Simulation summary

| Formula | Space group | System | Method | Remark | Result | measured |
|---|---|---|---|---|---|---|
| Y5HfAl3Si6 | Imm2 | - | DFT-r2SCAN | - | formation energy -0.75 eV per atom | - |
| LuPaO4 | C2/m | - | DFT-r2SCAN | - | volume 12.6 Å³ per atom | - |
| CdZnS2 | Pna21 | - | r²SCAN+rVV10 | - | volume 22.0 Å³ per atom | - |
| CsGdF4 | Pnma | - | DFT-r2SCAN | - | shear modulus 27 GPa; Young's modulus 71 GPa | - |
| AsTe5 | Cmmm | (130) face | r²SCAN+rVV10 | - | work function 4.76 eV | - |
| Ru4GaGe3 | Im-3m | - | DFT-r2SCAN | - | net magnetic moment 0.00 μB per atom | - |
| KSc3O5 | Pnma | - | DFT-r2SCAN | - | formation energy -3.46 eV per atom | - |
| SrTi3O7 | Cm | (10-1) surface | DFT-r2SCAN | may be polar | surface energy 1.08 J/m² | - |
| Co2GeSb3 | Pm | - | DFT-r2SCAN | the magnetic order is undecided | largest atomic moment 0.74 μB; magnetisation 0.00 T; size of the spin polarisation at Fermi level 2 %; lead of parallel spins over the best other order -2 meV per magnetic atom | - |
| ZnPSe2S | P-1 | (001) face | DFT-r2SCAN | - | ionization potential 6.19 eV | - |
| CuBeAlSiPN5 | C2221 | (130) face | DFT-r2SCAN | - | surface energy 2.19 J/m² | - |
| Ni6Pt5 | P1 | - | DFT-r2SCAN | - | shear modulus 87 GPa; Young's modulus 230 GPa | - |
| GeAs2O7 | P-1 | - | r²SCAN+rVV10 | - | calculated least direct gap 3.59 eV | - |
| Pt3Ag2Au4 | C2/m | (001) surface | r²SCAN+rVV10 | - | work function 5.20 eV | - |
| CaCdAlSiAs | P3m1 | - | DFT-r2SCAN | - | volume 22.7 Å³ per atom | - |
| half-Heusler LiCdP | F-43m | (110) surface | r²SCAN+rVV10 | - | surface energy 0.80 J/m² | - |
| magnesium sulfide | R3m | - | HSE06+D3 | - | calculated least direct gap 4.72 eV; density 2.14 g/cm³; energy above competing phases 110 meV/atom | MgS (cubic, Fm-3m): density = 2.68 g/cm³ (theoretical density) |
| Na6MgCd3Sb2O12 | P2 | - | DFT-r2SCAN | - | calculated band gap 2.39 eV | - |
| Y2Zn2S5 | C2/c | - | DFT-HSE06 | - | calculated band gap 3.52 eV | - |
| potassium molybdate | C2/m | - | DFT-r2SCAN | - | bulk modulus 33 GPa | - |
| Ta6In3C4 | P-6m2 | - | DFT-r2SCAN | - | net magnetic moment 0.00 μB per atom | - |
| Co4Sc3Cr2V3O16 | P2 | (001) face | DFT-r2SCAN | may be polar | surface energy 1.34 J/m² | - |
| Cu3Ga4Al7O18 | C2/m | - | DFT-r2SCAN | - | density-of-states mass of the electrons 0.43 mₑ; density-of-states mass of the holes 11.72 mₑ; electrons' least distance to the next band, among the states near their edge 0.91 eV; electron mass in the lightest direction 0.42 mₑ; electron mass in the heaviest direction 0.49 mₑ; distance from the electrons' edge to the other spin's 0.00 eV | - |
| Au3Ti8N6 | R-3m | - | DFT-r2SCAN | - | volume 11.8 Å³ per atom | - |